Computed values

RPBE on rescaled r2SCAN geometries gives a suspended (0001)-oriented film, 0.48 nm in thickness, of molybdenum phosphide (MoP) (P-6m2) (3 atomic layers, P-terminated on both sides, T = 300 K, transport along [11-20]) (remark: not checked against measurements; a lower magnetic state may have been missed) a ballistic conductance per unit width at E − E_F = -0.2 eV of 8.11 G₀/nm, a ballistic conductance per unit width at E − E_F = -0.1 eV of 7.89 G₀/nm, a ballistic conductance per unit width at E − E_F = +0.1 eV of 7.90 G₀/nm and a ballistic conductance per unit width at E − E_F = +0.2 eV of 8.01 G₀/nm.
PBEsol + non-self-consistent spin-orbit coupling on rescaled r2SCAN geometries gives a free-standing 1.42 nm thick (100) film of Mo (Im-3m) (9 atomic layers, 300 K, current along [011]) (remark: not checked against measurements) a ballistic conductance per unit width at E − E_F = -0.2 eV of 15.6 G₀/nm, a ballistic conductance per unit width at E − E_F = -0.1 eV of 15.4 G₀/nm, a ballistic conductance per unit width at E − E_F = +0.1 eV of 17.6 G₀/nm and a ballistic conductance per unit width at E − E_F = +0.2 eV of 17.2 G₀/nm.